compound, system, functional, remark, result
(0001) surface of β-Si₃N₄ terminated by F (6.0 nm⁻²) and NH (6.0 nm⁻²), "etch step (*N)2SiF2 + H(g) → (*N)SiF2• + *NH (H• breaking the Si-N back bond, from the N side; once the site has reacted with 1 HF; the site also has a dative bond to *NH2), lateral cell size: 1.50 nm²", rev-vdW-DF2//r2SCAN+rVV10, not checked against measurements, E_ads = E(surface + reactant) − E(surface) − E(reactant) -0.06 eV; product energy minus the sum of the isolated reactant energies 0.46 eV; product energy relative to the separated reactants at the best site found -0.21 eV
clean Ag(111) surface, "etch step ClF3(g) → ClF2 (on 3 Ag) + F (on 3 Ag) (ClF3 breaking its Cl-F bond), in-plane supercell area: 1.15 nm2", r2SCAN+rVV10, not checked against measurements, reaction energy with the separated reactants as the zero of energy -4.86 eV
"bare GaAs(110) following hydrogen adsorption, 13.3 × 10¹⁴ cm⁻² H added", in-plane supercell area: 1.35 nm2, r2SCAN+rVV10, "a rebuilt layer, which a real surface needn't reach; from a provisional projection", "mean ICOHP of the intact As–Ga back bonds before modification, for surface As bonded to 1 H of the added atoms -5.19 eV; ⟨ICOHP⟩ of intact As–Ga backbonds, after modification, surface As with 1 added H -4.94 eV"
reaction Ir(cod)(Cp)* → Ir(cod)* + (Cp)* on Ir(211), "cod: 1,5-cyclooctadiene", harmonic transition-state theory on r2SCAN+rVV10//rev-vdW-DF2, "the same calculation in rev-vdW-DF2 missed its lab check on barriers; the path may rise further; only an estimate, as no saddle converged", "log10(k_rev/s⁻¹) at 300 °C, per site at unit coverages -18.9"
non-crystalline In-Ga oxide of metal composition In:Ga = 2:1, "O atom (bonded to 3 In and 1 Ga at 1.89 to 2.44 Å), defect-free, melt-quenched sample 7", HSE06 on r2SCAN geometries, "such values missed their lab check; a learned potential made the glass; the sign means little, as η is near 1", ¹⁷O quadrupole coupling C_Q (eQV_zz/h) 2.30 MHz
the aqueous reaction H3PO4 + Sn(OH)3(OSnF(OH)2) → SnF(OH)2(OP(O)(OH)2) + Sn(OH)4, "undissociated molecules at 1 mol/L in pure water, no explicit solvent", ωB97M-V/C-PCM//B3LYP-D4, checked against only a few measurements, Δ_rG(25 °C) -3.3 kJ mol⁻¹
antipolar orthorhombic Pbca ZrO₂ with a lutetium cation fraction of 6.25% and a compensating oxygen-vacancy concentration of 1.56% of O sites, "on a (001) polar-phase template at +2% epitaxial strain, in its own energetically favored orientation, one Zr₃₀Lu₂O₆₃ quasirandom configuration", LDA, not checked against measurements, "min(a_pc, b_pc, c_pc) 4.918 Å; intermediate pseudocubic lattice constant 5.127 Å; longest pseudocubic lattice constant 5.320 Å"
SiO₂ on polar Al₀.₂₅Ga₀.₇₅N surfaces, "Ga dangling bond (backed by three N) with added F (charge 0; 0.2 Å into the Al0.25Ga0.75N from the interface at the metal face (0001) of Al0.25Ga0.75N; nearest its centre are F at 1.0 Å, Ga at 1.0 Å and N at 2.0 Å) in a stack", PBEsol on HSE06 geometries, atoms' shifts narrowly missed their lab check; one small model of the interface, defect-induced initial-state Ga 2p core-level shift for one atom 3.5 Å from the defect center 0.03 eV; defect-induced initial-state Al 2p core-level shift for one atom 3.6 Å from the defect center 0.03 eV; defect-induced initial-state N 1s core-level shift for one atom 3.8 Å from the defect center 0.10 eV; defect-induced initial-state O 1s core-level shift for one atom 3.9 Å from the defect center 0.00 eV; defect-induced initial-state Al 2p core-level shift for one atom 4.0 Å from the defect center 0.16 eV; defect-induced initial-state Ga 2p core-level shift for one atom 4.1 Å from the defect center 0.22 eV
CH₃NC on Ni-terminated δ-Ni₂Si(100) (b < a < c setting) with 15.3 Si nm⁻² preadsorbed, periodic surface cell of 1.05 square nanometres, optB88-vdW//rev-vdW-DF2, the same calculation in rev-vdW-DF2 missed its lab check on clean surfaces, "formation energy taking CH₄(g), NH₃(g) and H₂(g) as reference states 2.64 eV; adsorption energy difference from the bare surface (positive if weaker) 0.24 eV"
a shorted capacitor of tetragonal (P42/nmc) Hf0.5Zr0.5O2 (100) between N-ended TiN(111) electrodes, "8 cation planes thick, ordered alloy, clamped to the polar phase's lattice, pseudocubic indices, fourfold axis in the plane along the polar phase's long axis, rock-salt TiN strained to fit the film, abrupt single-domain model, at the wider of its two interfaces", r2SCAN+rVV10, "not checked against measurements; the film didn't stay uniform, so its phase and any polarization are only the starting ones; an electrode reconstructed; the film reconstructed here", "interfacial O–Ti contact density (O in the film, Ti in the electrode) 3.8 per nm²; d_min(O_film–Ti_electrode) 1.88 Å; average O–Ti contact length (O in the film, Ti in the electrode) 1.89 Å; interfacial Hf–N contact density (Hf in the film, N in the electrode) 3.8 per nm²; d_min(Hf_film–N_electrode) 2.03 Å; average Hf–N contact length (Hf in the film, N in the electrode) 2.17 Å"
α-quartz SiO₂(0001) with 9.7 geminal silanols/nm² and 5.6 added HF/nm², "one impact of a neutral 25 eV Ar atom, incident along the normal, aimed at a point 0.1 Å from the highest Si atom, on a line that passes 0.63 Å from O 3.1 Å above the top and 0.63 Å from H 2.6 Å above the top, slab at 0 K, at the moment of the greatest force on the projectile", RPBE on r2SCAN geometries, "not checked against measurements; one trajectory, not a mean", PE vs. resting slab + distant projectile 7.27 eV
AlN, "Be at the Al position adjacent to a N vacancy defect, spin magnetic moments of 1 and 0 μB in charge states +1 and 0, respectively", DD-r2SCAN, such values missed their lab check, "Franck–Condon energy E_FC in final charge state +1, from the ground-state geometry of initial charge state 0 1.15 eV; Huang-Rhys parameter for charge state +1, from the relaxed geometry of charge state 0 29; effective phonon energy at charge +1, +1/0 configuration coordinate 35 meV; Franck–Condon energy E_FC in final charge state 0, from the ground-state geometry of initial charge state +1 1.24 eV; Huang-Rhys parameter for charge state 0, from the relaxed geometry of charge state +1 26; effective phonon energy at charge 0, +1/0 configuration coordinate 43 meV"